{"formula": "Co2AlBi (0 0 1) surface", "sg": "P2_1", "case": "5.0 Å thin film", "xc": "DFT (PBE)", "density of states within about 0.2 eV of the Fermi level [states/eV per atom]": 1.934}
{"formula": "Zr3CN2", "sg": "P-3m1", "case": "neutral Zr vacancy (site 3 of 3), 36-atom cell", "xc": "DFT (PBEsol)", "mean outward shift of the defect site's first shell of neighbours [Å]": 0.105, "largest shift of a host atom [Å]": 0.113}
{"formula": "In4Te3S3", "sg": "P1", "xc": "DFT (PBEsol)", "mean distance from Te to its 2 nearest neighbours [Å]": 2.813}
{"formula": "Pb3SnGe2P6", "sg": "P31m", "xc": "r²SCAN+D3(BJ)", "volume [Å³ per atom]": 28}